crystal & space group & method & result \\
\hline
SrCaTc₂O₈ & I4̄ & DFT-r2SCAN & hole effective density of states (Nv) at 300 K 7.7e+20 per cm³; spacing between the uppermost valence band and the next one of like spin 2.76 eV; splitting between the highest spin-up and highest spin-down valence states 0.15 eV \\
ScCo₂RhB & P4/mmm & DFT-r2SCAN & bare Drude plasma energy 2.18 eV; lowest principal unscreened plasma frequency 1.68 eV; lowest plasmon energy 14.99 eV; −Re(ε)/Im(ε) at a wavelength of 633 nm 0.00; solar absorptance of an opaque sample 46 %; daylight transmittance of a 10 nm film 22 % \\
ScRh₄ZnGa₂ & P4/mmm & DFT-r2SCAN & 4s orbital population per Ga atom (occupied states) 1.2; DOS-weighted average of E − E_F over occupied Ga 4s states -7.38 eV; 4p orbital population per Ga atom (occupied states) 2.3; DOS-weighted average of E − E_F over occupied Ga 4p states -3.76 eV \\
ZrPtGe & F4̄3m & DFT-r2SCAN & electronic band gap at the r2SCAN level without SOC 1.35 eV \\
SrAu4Si & Cmcm & DFT-r2SCAN & imaginary part of the dielectric constant due to interband transitions at 3 eV 7.0; imaginary part of the dielectric constant due to interband transitions at 5 eV 4.6 \\
Na₃PuSb₂Te₆ & C2/m & r2SCAN+rVV10 shifted to the HSE06 gap & refractive index in the long-wavelength limit 3.15; ion-clamped dielectric constant 9.94; refractive index at 589 nm 3.71; optical anisotropy Δn in the long-wavelength limit 0.345; refractive-index anisotropy at 589 nm 0.620; energy at which direct absorption first reaches 1 per micrometre 1.84 eV \\
Y₆IrSi₂ & P6̄2m & DFT-r2SCAN & magnitude of m_s(Y) with SOC 0.12 Bohr magnetons; total spin magnetic moment with spin-orbit coupling 1.59 μB per formula unit \\
AuCrSnSe3 & Cmcm & DFT-r2SCAN & magnitude of m_s(Cr) with SOC 3.04 Bohr magnetons; total spin magnetic moment with spin-orbit coupling 3.03 μB per formula unit \\